HSE06 (relaxed in HSE06) + transition-state theory with r2SCAN prefactors run on H_i defect in amorphous In-Ti oxide, cation ratio In:Ti = 5:1, avg. over sites (remark: a learned potential made the glass; not checked against measurements; in r2SCAN it would probably ionise first at some sites) finished: log10(k/s⁻¹) of the lowest-barrier metal-to-metal H hop at 100 °C, q = -1 = 3.7, log10(k/s⁻¹) of the lowest-barrier metal-to-metal H hop at 250 °C, q = -1 = 6.4, log10(k/s⁻¹) of the lowest-barrier metal-to-metal H hop at 400 °C, q = -1 = 7.9
HISS + transition-state theory with r2SCAN prefactors run on Cl on O's site in amorphous InGaZnO4, mean over sites (remark: a learned potential made the glass; not checked against measurements; a lower hop is often missed; one hop doesn't show how mobile it is) finished: log₁₀(k/s⁻¹) for the lowest-barrier Cl hop to another site, q = +1, 100 °C = -11.9, log₁₀(k/s⁻¹) for the lowest-barrier Cl hop to another site, q = +1, 250 °C = -4.7, log₁₀(k/s⁻¹) for the lowest-barrier Cl hop to another site, q = +1, 400 °C = -0.7
DD-PBE0 + transition-state theory with r2SCAN prefactors run on interstitial Cl in amorphous In-Ga-Zn oxide (In:Ga:Zn = 3:1:1), mean over sites (remark: a learned potential made the glass; not checked against measurements; a lower hop is often missed; one hop doesn't show how mobile it is) finished: log₁₀(k/s⁻¹) for the lowest-barrier Cl hop to another site, q = -1, 100 °C = -0.9, log₁₀(k/s⁻¹) for the lowest-barrier Cl hop to another site, q = -1, 250 °C = 3.0, log₁₀(k/s⁻¹) for the lowest-barrier Cl hop to another site, q = -1, 400 °C = 5.2
HSE06 + transition-state theory with r2SCAN prefactors run on a-In-Sn-Zn-O (In:Sn:Zn = 3:1:2) containing an H_i defect, avg. over sites (remark: a learned potential made the glass; not checked against measurements; in r2SCAN it would probably ionise first at some sites; a larger cell would probably lower r2SCAN's barrier at some sites; leaves out hops that are too fast for the theory, which lowers the mean) finished: log10(k/s⁻¹) of the lowest-barrier metal-to-metal H hop at 400 °C, q = -1 = 7.2
HSE06 (relaxed in HSE06) + transition-state theory with r2SCAN prefactors run on H_i defect in amorphous Sn-Zn oxide, cation ratio Sn:Zn = 1:1, avg. over sites (remark: a learned potential made the glass; not checked against measurements; only 5 of 18 sites gave a value; in r2SCAN it would probably ionise first at most sites; a larger cell would probably lower r2SCAN's barrier at some sites) finished: base-10 logarithm of the transition-state-theory rate (per second) for metal-bound H to hydroxyl conversion over the lowest barrier, q = -1, 100 °C = 3.5, base-10 logarithm of the transition-state-theory rate (per second) for metal-bound H to hydroxyl conversion over the lowest barrier, q = -1, 250 °C = 6.3, base-10 logarithm of the transition-state-theory rate (per second) for metal-bound H to hydroxyl conversion over the lowest barrier, q = -1, 400 °C = 7.9